First-principles data

Formula	Space group	System	Functional	CBM depth below vacuum [eV]
CdGeN2	R3m	(11-20) surface, 8.4 Å film	DFT (LDA)	5.35